We ran optB88-vdW on La3NiIn3Ge2 (P-62m) and found that its density of states within about 0.2 eV of the Fermi level is 0.578 states/eV per atom.
We ran r2SCAN on Ca substituting for Na in NaLiBa2H6 (P4/mmm) (1 in 4) (remark: doubtful) and found that its net spin moment of the cell is 0.184 μB and its largest spin moment on one atom is 0.010 μB.
We ran PBEsol on the (010) surface of zirconium oxide (C2/m) (11.8-Å-thick slab) and found that its electron affinity is 2.75 eV. Experiment gives ZrO2 (phase not stated) an electron affinity of 2.4 eV.
When substitutional Fe on the Au site (Fe_Au) in A15 V3Au (substituted fraction x = 1/8) is calculated with HSE06, the density of states within about 0.4 eV of the Fermi level is 0.777 states/eV per atom.